Task: estimate the r2SCAN with HSE06's shift result for SiBAlZrON glass (25.9 at.% Si, 9 at.% B, 2.4 at.% Al, 2 at.% Zr, 36.4 at.% O and 24.3 at.% N) (remark: a learned potential made the glass).
Answer: computed Tauc gap energy E_T 4.797 eV and real part of the refractive index at 633 nm 1.752

Q: What does r2SCAN with HSE06's shift give for amorphous Al68Y27Sr5 oxide (remark: a learned potential made the glass)?
A: The computed Tauc gap energy E_T is 5.751 eV and the real part of the refractive index at 633 nm is 1.766.

Q: What does r2SCAN with HSE06's shift give for amorphous Ti81Nb19 oxide (remark: a learned potential made the glass)?
A: The computed Tauc gap energy E_T is 4.030 eV and the real part of the refractive index at 633 nm is 2.406.

Task: estimate the r2SCAN with HSE06's shift result for Ge–Te–Se glass (36 at.% Ge, 28 at.% Te and 36 at.% Se) (remark: a learned potential made the glass; this method failed a lab check: Tauc gap, between like materials).
Answer: computed Tauc gap energy E_T 0.887 eV

Task: estimate the r2SCAN with HSE06's shift result for AlSiON glass (27.3 at.% Al, 14.7 at.% Si, 33 at.% O and 24.9 at.% N) (remark: a learned potential made the glass).
Answer: computed Tauc gap energy E_T 4.909 eV and real part of the refractive index at 633 nm 1.828

Q: What does r2SCAN with HSE06's shift give for AlCaSiON glass (28 at.% Al, 8.5 at.% Ca, 5.9 at.% Si, 47.8 at.% O and 9.8 at.% N) (remark: a learned potential made the glass)?
A: The computed Tauc gap energy E_T is 5.030 eV and the real part of the refractive index at 633 nm is 1.734.